| Compound | Symmetry | Case | Functional | Remark | E_surf [J/m²] |
|---|---|---|---|---|---|
| tetragonal Sc₃GeN | P4/mbm | (101) surface, 7.1 Å slab | PBEsol | - | 1.69 |
| V4WRu | Cmmm | (100) surface, 10.5 Å film | optB88-vdW | doubtful: it includes the strain energy of another functional's geometry | 3.00 |